DFT results

Formula; Case; Functional; Remark; Result
AlCl adsorbed on Rh(100); cell cross-section 1.16 nm^2; rev-vdW-DF2; "not checked against measurements; lies above a mixture of thinner and denser layers in rev-vdW-DF2"; "mean energy of adsorption per adsorbed species at 3.4 nm⁻² (more negative = stronger binding, zero = unbound) -3.86 eV; mean energy of adsorption per adsorbed species at 5.2 nm⁻² (more negative = stronger binding, zero = unbound) -3.89 eV; mean energy of adsorption per adsorbed species at 12.0 nm⁻² (more negative = stronger binding, zero = unbound) -3.21 eV"
CO adsorbed on Ir(100); cell cross-section 1.19 nm^2; rev-vdW-DF2; -; "mean energy of adsorption per adsorbed species at 0.8 nm⁻² (more negative = stronger binding, zero = unbound) -2.24 eV; mean energy of adsorption per adsorbed species at 3.4 nm⁻² (more negative = stronger binding, zero = unbound) -2.29 eV; mean energy of adsorption per adsorbed species at 6.7 nm⁻² (more negative = stronger binding, zero = unbound) -2.32 eV; mean energy of adsorption per adsorbed species at 8.4 nm⁻² (more negative = stronger binding, zero = unbound) -2.22 eV; mean energy of adsorption per adsorbed species at 10.1 nm⁻² (more negative = stronger binding, zero = unbound) -2.16 eV; mean energy of adsorption per adsorbed species at 11.8 nm⁻² (more negative = stronger binding, zero = unbound) -2.03 eV"